| crystal | space group | functional | remark | logarithmic volume derivative of the magnetic moment | inverse volume compressibility [GPa] |
|---|---|---|---|---|---|
| hexagonal MnNiGe | P6_3/mmc | r²SCAN | - | 0.48 | 133 |
| V3MnRu4 | R-3m | r²SCAN | - | 0.51 | 250 |
| Tb2Mg | I4/mmm | r²SCAN | 4f moments left out | 1.98 | 36.2 |
| VCo6Al5 | Cmmm | r²SCAN | - | 2.40 | 183 |
| SrLa3Fe | Pm-3m | r²SCAN | - | 1.68 | 20.7 |
| Ta4Ru5Zn | P4/mmm | r²SCAN | - | 3.75 | 243 |
| MgMn2FeC | P4/mmm | r²SCAN | - | 1.14 | 98.4 |
| Ba5Al | C2/m | r²SCAN | - | 0.70 | 9.9 |
| Y6CoSe5 | C2/m | r²SCAN | - | -0.90 | 66.1 |
| Nb7Co6 | R-3m | r²SCAN | - | 5.68 | 171 |
| NbNi4Rh | F-43m | r²SCAN | - | 1.92 | 241 |
| V3Co4Ga | P4/mmm | r²SCAN | - | 0.58 | 207 |